Calculated properties

Zr5Te4 [I4/m], temp. 600 K by DFT (r2SCAN) (remark: metallic, and in good metals electrons carry most of the heat; by r2SCAN, their part is 8.9 W/(m K) at 300 K; the lattice part leaves out scattering by electrons, so may be too high) => lattice thermal conductivity κ_L in the a direction 2.1 W/(m·K), lattice thermal conductivity κ_l in the b direction 2.1 W/(m·K), phonon thermal conductivity parallel to c 3.4 W/(m·K)
NiTaO4 [I41md] by r2SCAN+U and HSE06 => frequency ω of the strongest infrared-active mode 405 cm⁻¹, band strength A of the most intense IR absorption 1780 km/mol, ΣI_IR 6533 km/mol, highest polar LO phonon frequency 773 cm⁻¹